Simulation summary

Compound & Space group & System & Theory & Remark & Result \\
\hline
AgOsTaO$_{6}$ & P312 & - & MACE-MPA-0 (machine-learned potential) & - & elastic stiffness coefficient c$_{44}$ 14.31 GPa; Poisson's ratio from the Hill-averaged bulk and shear moduli 0.320; polycrystalline longitudinal sound velocity 3.432 km/s; transverse wave speed c$_{T}$ in a polycrystalline solid 1.766 km/s; θ$_{D}$ from elastic constants 248.1 K \\
InZn$_{4}$Cu$_{5}$ & P4/mmm & - & PBEsol & without LO-TO splitting & highest optical phonon frequency at Γ 206 cm-1 \\
PbCo$_{2}$Nb & Fm$\bar{3}$m & - & MACE-MPA-0 (machine-learned potential) & - & isotropic shear modulus μ (Hill approximation) 30.03 GPa; polycrystalline Young's modulus (Hill) 84.97 GPa; elastic stiffness coefficient c$_{11}$ 183.3 GPa; elastic stiffness coefficient c$_{12}$ 157.3 GPa; elastic stiffness coefficient c$_{44}$ 51.97 GPa; Poisson's ratio from the Hill-averaged bulk and shear moduli 0.415 \\
Be2Zn5S7 & R3m & +2% biaxial strain in the (0001) plane & r²SCAN+rVV10 & - & volume per atom 18 Å^3/atom \\